Calculated properties

Q: What does ωB97X-D3(BJ) give for the saddle point for the gas-phase SiCl(CH3)3 + PH3 → CH3SiCl(CH3)PH2 + CH4 protonolysis reaction (on the singlet potential energy surface)?
A: The bond-forming H···C distance is 1.29 Å and the Mayer bond order of the incipient H···C bond is 0.44.